LAK predicts that kyanite (Al₂SiO₅) (P-1, no. 2) has a calculated largest energy gap near the Fermi level of 6.956 eV and a calculated E_gap (HOMO-LUMO) of 6.956 eV. When Al2SiO5 (P-1) is measured, the band gap is 9.4 eV (kyanite, 300 K, normal-incidence specular reflectance).